Simulation summary

Within LAK on r²SCAN geometries, an In atom (bonded to 4 O at 2.03 to 2.20 Å) in amorphous In-Ga-Zn-O (In:Ga:Zn = 2:1:3) (quenched structure 2, no defects) (remark: such values missed their lab check, which had only other elements; a learned potential made the glass) is found to have an indium-115 quadrupolar coupling C_Q of 232 MHz. Within r²SCAN+rVV10, a free-standing (100) film of 6 cation layers cut from monoclinic (P21/c) HfO2 (with 1 NH3 taken up on each face per 27 Å² cell) (remark: not checked against measurements; sensitive to the arrangement of H; the k-mesh can miss a band edge) is found to have an average ionization potential of the two surfaces of 5.45 eV, an E_vac − E_CBM averaged over both faces of 1.29 eV and a computed band-gap energy (counting any surface states) of 4.2 eV. Within HSE06-D3(BJ)//r²SCAN+rVV10, the etch step (*C)3Si(OH) + H2O(g) → (*C)2Si(OH)2 + *CH (H2O breaking the Si-C back bond) on SiC (4H polytype, (0001) surface, one OH on every top Si) (0.98 nm² supercell) (remark: not checked against measurements; on the hexagonally stacked one of this polytype's two terraces) is found to have an E_ads of the reactant (negative if bound) of -0.44 eV, a product energy minus the sum of the isolated reactant energies of 1.93 eV and a ΔEr for the best of the sites examined (separated reactants to product) of 1.81 eV. An O atom (neighbours Ga at 1.84 Å (which has 5 O), In at 2.09 Å (5 O), In at 2.13 Å (6 O); 2.51 Å from the defect) at interstitial H (charge -1; as H on metal; nearest metals Ga at 1.8 Å, In at 2.0 Å, Ga at 2.9 Å, In at 2.9 Å and In at 3.0 Å) in InGaZnO4 in the amorphous state was studied in DFT (r2SCAN) (remark: such values missed their lab check; a learned potential made the glass; usually not the lowest form at this charge), where its C_Q(¹⁷O) equals 3.07 MHz and its ηQ equals 0.81.